Compound, Symmetry, Case, Theory, Density of states within about 0.4 eV of the Fermi level [states/eV per atom], Largest spin moment on one atom [μB], Energy relative to the ferromagnetic start [meV per Fe atom]
FeZn6, Fm-3m, spins alternating (111) planes, DFT (PBEsol), 0.420, 0.920, 53.80